We ran r²SCAN ΔSCF on an Al atom (bonded to 3 O at 1.84 to 1.87 Å; 1.6 Å from the defect's centre; 3.6 Å into the amorphous Al2O3 from the electrode's outer plane) at an O vacancy (2.2 Å into the amorphous Al2O3 from the electrode's outer plane) in a stack of TiN(001)/a-Al2O3/TiN(001) stack (remark: atoms' shifts narrowly missed their lab check; one small model of the interface; the stack has a lower, rebuilt form; the frozen core made Al's shifts 12% off in test molecules) and found that its core-level Al 2p binding-energy shift (relative to the same atom without the defect) is -1.17 eV.